Simulation summary

crystal, symmetry, system, theory, result
NaTl, Fd-3m, "(001) surface, 11.2 Å film", DFT-PBEsol, vacuum work function 2.98 eV
rhombohedral Zn2STe(11-20) surface, R3m, d_slab = 8.2 Å, HSE06@PBE, ionization energy 6.05 eV